Computed values

Ba2MgF6 (I4/mmm)
functional: HSE06
calculated minimum direct band gap: 9.03 eV
calculated electronic band gap Eg with SOC included: 8.95 eV

Mg3MnTe4 (P-4m2)
functional: HSE06
calculated minimum direct band gap: 3.28 eV
calculated electronic band gap Eg with SOC included: 3.08 eV

Ag4HfTe4 (I-42m)
functional: HSE06
calculated minimum direct band gap: 2.52 eV

C16H12N2ClF (P-1)
functional: HSE06+D3
calculated minimum direct band gap: 2.72 eV
ρ_calc: 1.44 g/cc
decomposition energy (negative if stable): 272 meV atom⁻¹

MgMnO3 (R-3)
functional: HSE06
calculated minimum direct band gap: 4.24 eV

Li4Ca(BO3)2 (Pnnm)
functional: HSE06
calculated minimum direct band gap: 6.66 eV
ρ_calc: 2.39 g/cc
decomposition energy (negative if stable): -11 meV atom⁻¹

CoAl3O6 (R3)
functional: HSE06
calculated minimum direct band gap: 4.82 eV

Sr4CoNbO8 (Cmmm)
functional: HSE06
calculated minimum direct band gap: 3.68 eV
calculated electronic band gap Eg with SOC included: 3.68 eV